First-principles data

[HSE06 hybrid DFT] single oxygen vacancy near the interface between (100)-oriented orthorhombic HfO2 and the amorphous SiO2 beneath it, at a depth of 0.6 Å in amorphous SiO2 from interface 1, with 1 Hf and 1 Si nearest neighbors (remark: one site in one model; the carrier is trapped on other atoms nearby; not converged with the cell's size; this method missed its lab check): ε(0/-2) − E_VBM (orthorhombic HfO2) = 5.39 eV, adiabatic (0/-2) trap level below the orthorhombic HfO2 conduction band = 0.64 eV, (0/-2) charge transition level above the a-SiO2 VBM = 5.94 eV, trap level (0/-2) below E_C of a-SiO2 = 1.53 eV